[TASK] NiAs-type rhodium monotelluride (remark: not checked against measurements): specific Sharvin conductance, (0001) plane = 0.900 ×10¹⁵ S/m², specific Sharvin conductance, (10-10) plane = 0.652 ×10¹⁵ S/m², specific Sharvin conductance, (11-20) plane = 0.667 ×10¹⁵ S/m², specific Sharvin conductance, (10-11) plane = 0.705 ×10¹⁵ S/m², average Sharvin conductance per unit area over all plane orientations = 0.723 ×10¹⁵ S/m²
[DFT (r2SCAN)] thiospinel Zr2CuS4, at the r2SCAN equilibrium geometry: specific Sharvin conductance, (001) plane = 0.318 ×10¹⁵ S/m², specific Sharvin conductance, (110) plane = 0.343 ×10¹⁵ S/m², specific Sharvin conductance, (111) plane = 0.353 ×10¹⁵ S/m²